Computed values

With ωB97M-V//ωB97X-D3(BJ), we obtain for the gas-phase dissociation Ir(C5Me5)(C2H4) → Ir(C2H4) + C5Me5 (remark: not checked against measurements) a bond cleavage energy at 0 K of 4.03 eV. Calculations on WH2F4 → WH2F3 + F (gas phase) with B2GP-PLYP-D3(BJ)//ωB97X-D3(BJ) (remark: not checked against measurements) yield a bond cleavage energy at 0 K of 4.86 eV. With r²SCAN-D4//ωB97X-D3(BJ), we obtain for the gas-phase dissociation ZnMe(OSiH3) → Zn(OSiH3) + CH3 (remark: not checked against measurements) a bond cleavage energy at 0 K of 3.08 eV. Calculations on the gas-phase dissociation V(NMe2)4 → V(NMe2)3 + NMe2 with r²SCAN-D4//ωB97X-D3(BJ) (remark: not checked against measurements) yield a bond cleavage energy at 0 K of 3.03 eV. With ωB97M-V//ωB97X-D3(BJ), we obtain for the gas-phase dissociation SiH2(OMe) → SiH(OMe) + H (remark: not checked against measurements) a bond cleavage energy at 0 K of 2.17 eV. Calculations on the gas-phase dissociation AlMe2(NHMe) → AlMe(NHMe) + CH3 with CCSD(T)//ωB97X-D3(BJ) (remark: not checked against measurements) yield a bond cleavage energy at 0 K of 3.57 eV. Calculations on GaHBr → GaH + Br (gas phase) with CCSD(T)//ωB97X-D3(BJ) (remark: not checked against measurements) yield a bond cleavage energy at 0 K of 2.27 eV. Calculations on the gas-phase dissociation Ta(OEt)2 → Ta(OEt) + OEt with r²SCAN-D4//ωB97X-D3(BJ) (remark: not checked against measurements; a ground state's spin is unsure; a structure keeps a stray imaginary mode) yield a bond cleavage energy at 0 K of 5.49 eV. With B2GP-PLYP-D3(BJ)//ωB97X-D3(BJ), we obtain for the dissociation of gaseous SiCl(OSiH3) into SiCl and SiH3O (remark: not checked against measurements) a bond cleavage energy at 0 K of 5.53 eV. With CCSD(T)//ωB97X-D3(BJ), we obtain for HfHCl2 → HfHCl + Cl (gas phase) (remark: not checked against measurements) a bond cleavage energy at 0 K of 5.31 eV. Calculations on MnOCl2 → MnOCl + Cl (gas phase) with PBE0-D3(BJ)//ωB97X-D3(BJ) (remark: not checked against measurements) yield a bond cleavage energy at 0 K of 2.83 eV. With B2GP-PLYP-D3(BJ)//ωB97X-D3(BJ), we obtain for the gas-phase dissociation Hacnac → acnac + H (parent molecule: 4-methylamino-3-penten-2-one, acnac: the neutral radical of the 4-methylamino-3-penten-2-onato ligand) (remark: not checked against measurements) a bond cleavage energy at 0 K of 4.12 eV.